Calculated properties

- β-Ga2O3 (C2/m), Na on Ga's site, on the Ga site with 6 O neighbours at a mean 2.00 Å, net spin 2 μB at charge +2 and 1 μB at charge +1: DD-r²SCAN (remark: from an extrapolated curve; such barriers missed their lab check, and real ones can be far lower) classical electron capture barrier at charge +2 from the configuration coordinate diagram 1.43 eV
- 4H-silicon carbide (P63mc), Ti_Si–H_i pair, quasi-cubic Si site, spin moment 0 μB in charge state +1 and 1 μB in charge state 0: DD-r²SCAN (remark: one charge is never the lowest (negative U); one vibration describes it poorly; from an extrapolated curve; such barriers missed their lab check, and real ones can be far lower) classical electron capture barrier at charge +1 from the configuration coordinate diagram 0.51 eV
- bixbyite indium sesquioxide (Ia-3), Ga_In–V_In pair, 6-fold O-coordinated In site (mean distance 2.19 Å) and 6-fold O-coordinated In site (mean distance 2.19 Å), total magnetic moment 1 μB for q = 0 and 0 μB for q = -1: DD-r²SCAN (remark: the host also self-traps holes; from an extrapolated curve; such barriers missed their lab check, and real ones can be far lower) ΔE_b for hole capture, q = -1 (classical, from potential energy curves along the configuration coordinate) 0.29 eV
- monoclinic HfO2 (P21/c), vacancy of O next to a vacancy of O, on the O site with 4 Hf neighbours at a mean 2.20 Å and the O site with 4 Hf neighbours at a mean 2.20 Å, net spin 0 μB at charge 0 and 1 μB at charge -1, in a metastable form at charge 0: HISS (remark: such barriers missed their lab check, and real ones can be far lower) classical electron capture barrier at charge 0 from the configuration coordinate diagram 0.02 eV, Marcus barrier for conduction-band electron capture by the 0 charge state 0.02 eV
- alpha-quartz silicon dioxide, Ag_Si, overall spin moment 1 μB when the defect charge is 0, 0 μB when it is -1: HSE06 (remark: a lower electronic state was found; from an extrapolated curve; such barriers missed their lab check, and real ones can be far lower) ΔE_b for hole capture, q = -1 (classical, from potential energy curves along the configuration coordinate) 0.60 eV
- diamond cubic silicon, F_i–O_i pair, total magnetic moment 1 μB for q = 0 and 0 μB for q = -1, metastable configuration at q = 0: r2SCAN (remark: one charge is never the lowest (negative U); such barriers missed their lab check, and real ones can be far lower) classical electron capture barrier at charge 0 from the configuration coordinate diagram 0.09 eV
- HZO (HfZrO4) (Pc), Sc_Hf–H_i pair, overall spin moment 0 μB when the defect charge is 0, 1 μB when it is -1: r2SCAN (remark: one charge is never the lowest (negative U); one charge would lose its carrier to a band; from an extrapolated curve; such barriers missed their lab check, and real ones can be far lower) classical electron capture barrier at charge 0 from the configuration coordinate diagram 0.27 eV, Marcus barrier for conduction-band electron capture by the 0 charge state 0.29 eV
- 2H-aluminum nitride, O_N, overall spin moment 1 μB when the defect charge is 0, 0 μB when it is -1: HSE06 (remark: one charge is never the lowest (negative U); one vibration describes it poorly; such barriers missed their lab check, and real ones can be far lower) classical electron capture barrier at charge 0 from the configuration coordinate diagram 0.19 eV, Marcus barrier for conduction-band electron capture by the 0 charge state 0.10 eV, activation barrier for capture of a hole at charge -1, Marcus model 2.24 eV
- α-aluminium oxide, Ge_Al, overall spin moment 0 μB when the defect charge is +1, 1 μB when it is 0: r2SCAN (remark: one charge is never the lowest (negative U); such barriers missed their lab check, and real ones can be far lower) ΔE_b for hole capture, q = 0 (classical, from potential energy curves along the configuration coordinate) 1.65 eV
- monoclinic ZrO2 (P21/c), Nb on Zr's site, net spin 0 μB at charge +1 and 1 μB at charge 0: DD-r²SCAN (remark: from an extrapolated curve; such barriers missed their lab check, and real ones can be far lower) classical electron capture barrier at charge +1 from the configuration coordinate diagram 0.26 eV